First-principles data

compound & space group & case & theory & rise of the phonon-limited resistivity with temperature at 300 K in r2SCAN, with any correction for spin-orbit coupling [% per K] \\
\hline
tetragonal AcAg$_{4}$Mg$_{2}$ & I4/mmm & spin-orbit: if heavy & Ziman's formula (on r2SCAN's electron-phonon coupling, with PBEsol's spin-orbit correction) & 0.347 \\
hcp Hf & - & - & Ziman's formula (on r2SCAN's electron-phonon coupling, with PBEsol's spin-orbit correction) & 0.346 \\
tetragonal BiLa$_{5}$Te$_{4}$ & I4/mmm & - & Ziman's formula (on r2SCAN's electron-phonon coupling, with PBEsol's spin-orbit correction) & 0.342 \\
tetragonal HfN$_{2}$Sc & P4/nmm & spin-orbit: if heavy & Ziman's formula (on r2SCAN's electron-phonon coupling, with PBEsol's spin-orbit correction) & 0.455 \\
orthorhombic PW & - & - & Ziman's formula (on r2SCAN's electron-phonon coupling, with PBEsol's spin-orbit correction) & 0.376 \\
orthorhombic Sb$_{2}$ScZr & Pmma & spin-orbit: if heavy & Ziman's formula (on r2SCAN's electron-phonon coupling, with PBEsol's spin-orbit correction) & 0.362 \\
AlCTa$_{2}$ MAX phase & - & spin-orbit: if heavy & Ziman's formula (on r2SCAN's electron-phonon coupling, with PBEsol's spin-orbit correction) & 0.410 \\
Ta3WOs & I4mm & spin-orbit: if heavy & Ziman's formula (on r2SCAN's electron-phonon coupling, with PBEsol's spin-orbit correction) & 0.363 \\